Task: estimate the LAK on r2SCAN geometries result for a Ga atom (bonded to 5 O; 2.99 Å from the defect) at an O vacancy (charge 0; the missing O was bonded to 2 Ga and 1 Zn; nearest metals Ga at 1.1 Å, Zn at 2.1 Å, Ga at 2.8 Å, Ga at 3.0 Å and Ga at 3.2 Å) in InGaZnO4 with an amorphous structure (remark: such values missed their lab check; a learned potential made the glass).
Answer: ⁷¹Ga C_Q -15.8 MHz

Q: What does ωB97M(2) with measured sublimation enthalpies and rev-vdW-DF2's formation energy of the solid give for the reaction Ti(CH3CH(CH3)O)4(g) + 2 SiH2I2(g) → TiSi2(s) + 4 CH3C(CH3)O(g) + 2 H2(g) + 4 HI(g) (remark: the same calculation in ωB97M-V missed its lab check)?
A: The reaction enthalpy ΔH at T = 298 K is 6.99 eV.

Task: estimate the DD-r2SCAN result for P substituting for O in monoclinic HfO2 (P21/c) (at the O site with 4 Hf neighbors (average distance 2.20 Å), spin moment 0 μB in the +5 charge state and 1 μB in the +4 charge state, with the +5 charge state in a metastable structure) (remark: it has rearranged away from the named sites; one charge is never the lowest (negative U); an unsure charge correction).
Answer: transition level ε(4+/5+) measured from the VBM 2.57 eV and transition level ε(4+/5+) measured down from the CBM 4.01 eV

Task: estimate the rev-vdW-DF2 result for the band of the symmetric N-H stretch of weakly hydrogen-bonded NH2 bonded to Si (the lower in wavenumber of 2 such; one mode per cell) at the reacting site before the step N-H* + Hf(NEtMe)4 → N-Hf(NEtMe)3* + HNEtMe on low-cristobalite SiO2(101) (NH2 coverage: 4.9 nm⁻²) (1.6 nm² supercell) (remark: not checked against measurements; one of several forms of this termination).
Answer: IR band intensity per simulation cell (electric field along the surface normal) 4.2 km/mol

Q: What does transition-state theory on optB88-vdW//r2SCAN+rVV10 give for the reaction Ru(EtCp)2 → C14H17Ru* + H* (by C-H scission; Ru(EtCp)2 = bis(ethylcyclopentadienyl)ruthenium) at a full inhibitor layer of ethanol (bound by EtOH → C2H5O* + ½ H2; 5.7 per nm²), less one molecule per cell, on pristine Ru(0001) (1.57 nm² supercell, gas pressure 10 Pa) (remark: not checked against measurements; an unconfirmed saddle; assumes that the H is carried off; the inhibitors move aside, over an unknown barrier; with estimated vibrations)?
A: The log10 of the site-normalised net rate (s⁻¹) at 150 °C, parallel reactions not considered is -2.2, the log10 of the site-normalised net rate (s⁻¹) at 250 °C, parallel reactions not considered is -2.1 and the log10 of the site-normalised net rate (s⁻¹) at 350 °C, parallel reactions not considered is -2.0.

Task: estimate the HSE06-D3(BJ)//r2SCAN+rVV10 result for the reaction [C6H6N]* + MoCp2H2 → H* + [C6H6N]MoH(C5H5)2 (MoCp2H2 = bis(cyclopentadienyl)dihydridomolybdenum) at a full inhibitor layer of aniline (bound by aniline + OH* → C6H6N* + H2O; 4.5 per nm²), less one molecule per cell, on a-Al2O3 with an OH site density of 7.2 sites/nm² (1.11 nm² surface unit cell) (remark: not checked against measurements; from a constrained structure, not a true saddle; one patch of a glass that a learned potential made; the slab has a lower form).
Answer: transition-state energy relative to the separated reactants 2.49 eV and activation barrier from the adsorbed state 3.25 eV

Task: estimate the r²SCAN result for a Zn atom (bonded to 5 O; to 6 O without the defect; 3.96 Å from the defect) at interstitial H (charge +1; as a hydroxyl; nearest metals In at 2.4 Å, In at 2.6 Å, Ga at 2.7 Å, In at 3.1 Å and In at 3.3 Å) in amorphous 2:2:1 indium-gallium-zinc oxide (remark: not checked against measurements; a learned potential made the glass; includes a lasting rearrangement of the glass; without the cell's charged background, about 0.2 eV higher per unit of positive charge; with the core hole its sign may differ).
Answer: Zn 1s binding energy shift without final-state effects, relative to the Zn average in the defect-free film 0.10 eV and Zn 1s binding energy shift in the initial-state approximation, relative to the same atom without the defect 0.18 eV

Q: What does r2SCAN + transition-state theory with a kT/h prefactor give for a near-interface Si dangling bond with three Si back-bonds at HfO2/Si(001) (0.7 Å into the Si from interface 2, the lower (001) face of Si against HfO2, total charge 0, reaction: Si-H → bare Si + H in a nearby bond) (remark: one path at one site in one model; the same calculation in HSE06 missed its lab check)?
A: The log10(k_forward [s⁻¹]), ZPE included, at 125 °C is -9.6 and the log10(k_forward [s⁻¹]), ZPE included, at 400 °C is -0.2.

Q: What does r2SCAN+rVV10 give for single Ru atom on freestanding graphene containing a C monovacancy at 2% biaxial tension (remark: this method missed its lab check)?
A: The binding strength at the deepest site, measured from the isolated atom (positive if bound) is 8.96 eV, the energy of the transition state for crossing the sheet, with the free atom as zero is -5.89 eV, the energy relative to bulk Ru at its deepest site is -2.29 eV, the energy relative to bulk Ru at the transition state for passing through is 0.78 eV, the energy of the lowest-energy site referenced to the adatom on the pristine sheet is -7.27 eV and the relative energy of the pass-through transition state (zero: adatom on pristine sheet) is -4.19 eV.

Task: estimate the optB88-vdW//rev-vdW-DF2 result for the step from cyclo[CCH2CH2CH(O)CHCH2CH2CH]* and O* (initial state) to cyclo[CCH(O)CH2CH2CCHCH2CH2]* and OH* (final state) on the Rh(111) facet (remark: not checked against measurements).
Answer: reaction energy with each species adsorbed separately -0.09 eV

Task: estimate the HSE06 ΔSCF on r2SCAN+rVV10 geometries result for an O atom (in C2H4O2; bonded to C, and to Si of the surface) of reacted acetic acid (inserted into a surface Si-Si bond) on (OH + H)/Si(100)-(2×1) (one pair per dimer, all OH on one side of the row) (adsorption density 0.85 nm⁻²) (remark: not checked against measurements; other products may be lower).
Answer: O 1s binding energy minus that of O bonded to C in gaseous AcOH -2.04 eV

Q: What does ωB97M-V//r2SCAN+rVV10 give for the reaction Hf* + 4 F* + SiCl4(g) → Hf vacancy + HfF3Cl(g) + SiFCl3(g) at a top Hf atom (originally bonded to 6 F) on amorphous HfF4 model (surface unit cell of 1.39 nm²) (remark: r2SCAN+rVV10 missed its lab check on which materials etch; one site of one small amorphous model)?
A: The energy of the overall reaction per atom removed is 2.71 eV.

Q: What does r2SCAN+rVV10 give for the monoclinic P21/c phase of ZrO2 with 12.5% of its cations replaced by cerium atoms grouped on neighbouring sites (supercell of Zr28Ce4O64, σij = 0 for all components)?
A: The β is 98.8 deg and the V/N_cation is 35.98 Å^3.

Task: estimate the r²SCAN result for a Zn atom (bonded to 4 O at 1.86 to 2.19 Å) in amorphous 3:1:2 indium-gallium-zinc oxide (pristine structure from quench run 7) (remark: such values missed their lab check; a learned potential made the glass).
Answer: ⁶⁷Zn C_Q -32.6 MHz and asymmetry parameter η of the electric field gradient tensor 0.79

Q: What does ωB97M-V//ωB97X-D3(BJ) give for the gas-phase ion-pair formation e⁻ + MoO(OEt) → MoO⁻ + OEt⁺ (rearranged) + e⁻ (remark: not checked against measurements; a ground state's spin is unsure)?
A: The thermochemical threshold at 0 K is 9.54 eV.

Q: What does r2SCAN+rVV10//rev-vdW-DF2 give for the formation of Ti(CH3C(CH2)CH3)Br3* and H* from Ti(CH3CH(CH2)CH3)Br3* on the Al-terminated (110) facet of Al3Ti (remark: the same calculation in rev-vdW-DF2 missed its lab check; may include the slab's own magnetism; further bonds break past the saddle)?
A: The forward barrier Ea,fwd, referenced to the adsorbed reactant is 0.67 eV.